HSEsol predicts that BaSrSnTiO6 in F-43m (remark: doubtful: it includes the strain energy of another functional's geometry) has a ΔE_mix vs. Fm-3m Ba2SnTiO6 and Fm-3m Sr2SnTiO6 of 4.648 meV per atom.